reaction [Ru(H2O)6]³⁺ + C8H4O4²⁻ ⇌ [Ru(C8H5O4)(OH)(H2O)4]⁺ + H2O in aqueous solution, ligand, in any protonation state: phthalate by PBE0-D3(BJ)/SMD//B3LYP-D4 with no outer waters (remark: the same calculation in ωB97M-V/SMD missed its lab check; the method's mean absolute error on like measurements is 8.8 log units) -> binding constant expressed as log10 K at 25 °C 26.0
reaction [Co(H2O)6]³⁺ + HPO4²⁻ ⇌ [Co(HPO4)(H2O)5]⁺ + H2O in aqueous solution, ligand, in any protonation state: phosphate by PBE0-D3(BJ)/SMD//B3LYP-D4 with no outer waters (remark: the same calculation in ωB97M-V/SMD missed its lab check; the method's mean absolute error on like measurements is 8.8 log units) -> binding constant expressed as log10 K at 25 °C 28.2